Computed values

Calculations on LiMn3F7 (C2/c) with PBE+U yield a cell volume per atom of 13.4 Å^3/atom.
Calculations on Li₂InSi (P6₃/mmc) (under an applied pressure of 2 GPa) with PBE yield a computed Eg of 0.00 eV.
Calculations on NdIrGe3 (I4mm) with PBEsol yield a D_calc of 9.622 g/cm³, a mean nearest-neighbour (NN) spacing of 2.561 Å, a unit-cell edge length a of 4.368 Å, a cell length c of 10.03 Å and a mean distance d_avg of the 17 nearest atoms from the Nd site of 3.334 Å.
Calculations on AlB₄N₅ (R3m) with PET-MAD-S 1.6 (machine-learned potential) yield a Hill shear modulus of 240.8 GPa, a polycrystalline Young's modulus (Hill) of 574.2 GPa, a C11 of 673.5 GPa, a C12 of 133.4 GPa, a C13 of 79.88 GPa and a C33 of 877.7 GPa.